Computed values

Calculations on C<sub>14</sub>H<sub>12</sub>O<sub>2</sub> in P-1, no. 2 with r2SCAN+rVV10 yield an electron effective mass of 6.30 m₀.